[transition-state theory with Eckart tunneling on ωB97M-V//ωB97X-D3(BJ)] the gas-phase oxidative addition PtCl2(CO)2 + H2 → PtH2Cl2(CO)2 (remark: this method missed its lab check on rates; may be far slower at low pressure): log10(k∞/cm³ molecule⁻¹ s⁻¹) at 100 °C = -28.6, log10(k∞/cm³ molecule⁻¹ s⁻¹) at 200 °C = -25.0, log10(k∞/cm³ molecule⁻¹ s⁻¹) at 300 °C = -22.7, log10(k∞/cm³ molecule⁻¹ s⁻¹) at 400 °C = -21.0
[harmonic transition-state theory on r2SCAN+rVV10//rev-vdW-DF2] the reaction Ta((CH3)3CN)(N(CH3)2)* → Ta(N(CH3)2)* + (CH3)3CN* on Si-terminated TaSi2(10-12) (remark: the same calculation in rev-vdW-DF2 missed its lab check on barriers): 200 °C forward rate constant, log10(k/s⁻¹) = -5.0, 300 °C forward rate constant, log10(k/s⁻¹) = -1.8, 400 °C forward rate constant, log10(k/s⁻¹) = 0.4, log10 of the reverse reaction rate per site in s⁻¹ at unit coverages and 300 °C = 1.2
[HSE06 ΔSCF on r2SCAN geometries] diamond-cubic germanium [Fd-3m], complex of an interstitial O atom and substitutional S (O_i–S_Ge), at the measured lattice, charge +2, atom: Ge with 1 O at 1.76 Å, 2 Ge at 2.44 Å and 1 S at 2.45 Å, 1.8 Å from the defect (remark: such values missed their lab check; one k-point can split like atoms by about 0.3 eV; it made Ge-O's shifts about four times too small): Ge 2p BE shift vs. pristine crystal = 1.45 eV
[DD-r2SCAN] monoclinic hafnium dioxide, complex of a missing O atom and a missing Hf atom (VO–VHf), global-minimum configuration found for each charge state (remark: the supercell may bias an open shell's anisotropy; a doubtful electronic state; not checked against measurements): strain derivative of the defect formation energy, dE_f/dε, for biaxial tension in the (001) plane, q = -3, EF at the VBM = -137 meV/%, ∂E_form/∂ε for [100] uniaxial loading with free lateral relaxation, tensile strain positive, charge -3, Fermi energy at the VBM = -176 meV/%
[rev-vdW-DF2] Mo(NH2)Br4* → Mo(HBr)(NH)Br3* on the Mo/N-terminated β-Mo2N(001) surface (remark: this method puts whole depositions too far uphill): ΔE of reaction with adsorbates at infinite separation = 1.43 eV
[ωB97M-V//ωB97X-D3(BJ)] the gas-phase dissociation guan⁺ (rearranged) → (CH3)2NC(N)NCH(CH3)2⁺ (rearranged) + iPr, parent molecule: the neutral radical of the N,N'-diisopropyl-2-dimethylamidoguanidinato ligand (remark: not checked against measurements): dissociation energy at 0 K = 2.61 eV
[rev-vdW-DF2] CH3OH* + Br* → CH3O* + HBr* over Mo(110) at an Br precoverage of 5.3 per nm², 1.12 nm² of surface per periodic cell (remark: this method missed its lab check on clean surfaces' barriers): change in apparent activation energy relative to the clean surface, both measured from the gas phase = 0.80 eV
[LAK ΔSCF on r2SCAN geometries] amorphous InGaZnO_x (In/Ga/Zn molar ratio 1/1/4), O atom (of a hydroxyl; neighbours Ga at 1.88 Å (which has 4 O), Zn at 2.05 Å (5 O), Zn at 2.24 Å (5 O); H at 1.010 Å; 1.01 Å from the defect) at interstitial H (charge +1; as a hydroxyl; nearest metals Zn at 2.3 Å, Ga at 2.4 Å, Ga at 2.7 Å, Zn at 2.8 Å and Zn at 3.2 Å) (remark: a learned potential made the glass; includes a lasting rearrangement of the glass; without the cell's charged background, about 0.2 eV higher per unit of positive charge): O 1s core-level shift (CLS) from the mean O binding energy in the pristine film = 1.66 eV
[ωB97M-V//ωB97X-D3(BJ)] AlH2⁺ + SH⁻ channel in the electron-impact ion-pair dissociation of gas-phase AlH2(SH) (remark: not checked against measurements): 0 K thermochemical limit for the reaction = 8.88 eV
[optB88-vdW//rev-vdW-DF2] the reaction Ir(CH2CHCH2)3(g) + 1/2 [Al(N(CH3)2)3]2(g) → IrAl(s) + 3 CH3CHCH2(g) + 3 HCN(g) + 3 CH4(g) (remark: this method missed its lab check, putting depositions too far uphill): ΔE_rxn (electronic) = 1.49 eV, ΔG_rxn (200 °C, each gas at 1 bar) = -4.94 eV, ΔG_rxn (300 °C, each gas at 1 bar) = -6.15 eV, ΔG_rxn (400 °C, each gas at 1 bar) = -7.35 eV
[rev-vdW-DF2] cyclo[C(CH2CH3)(SiH3)CHCHCHCH] adsorbed on Ru/Si-terminated CsCl-type RuSi(110): ΔZPE_ads = -0.03 eV, net Bader charge of the adsorbate = -0.18 e, ΔΦ (after minus before adsorption) at one adsorbate per 0.97 nm² = -1.06 eV, highest harmonic vibrational frequency of the adsorbate = 3099 cm^-1
[PBEsol ΔSCF on r2SCAN+rVV10 geometries] pristine Ir(111), N atom (in CH3N; bonded to C, and to 3 Ir of the surface) of the adsorbed product of the step NMe2* → NMe* + CH3* (earlier: NMe2 is adsorbed alone), 0.98 nm⁻² coverage (remark: its lab check passed, but had no case like this; the product may have lower forms): N 1s core-electron binding energy (CEBE) from EF on a scale anchored to one measured line = 398.49 eV